Simulation summary

Crystal & Symmetry & Theory & Theoretical energy gap [eV] & lab value \\
\hline
Ag8Ga7SbSe8S8 & P1 & r2SCANh & 1.8 & - \\
orthorhombic LiSrIn4 & Cmcm & r2SCAN+rVV10 & 0.0 & - \\
monoclinic HfTeSe4 & P2/m & r2SCAN+D4 & 1.0 & - \\
rhombohedral Th2C & R-3m & r2SCAN+rVV10 & 0.0 & - \\
trigonal S & P3_221 & r2SCAN+rVV10 & 2.1 & S (Fddd): band gap = 2.5 eV \\
Gd3N2S & P-3m1 & HSE06 & 0.0 & - \\
triclinic Cd7PbSi8As4P12 & P1 & r2SCANh & 0.4 & - \\
PbGeSe2 & Pmc21 & optB86b-vdW & 0.3 & - \\